2×2 In adatom structure of clean InN(0001), neutral S atom on N's site, A = 1.30 nm² per surface cell
functional: HSE06-D3(BJ)//r2SCAN+rVV10
remark: r2SCAN+rVV10 missed its lab check; the polar slab has an unscreened field
ΔE_seg(L6→L2), negative for favourable segregation: -1.21 eV
layer-6-to-layer-4 segregation energy, negative values favour segregation: -0.34 eV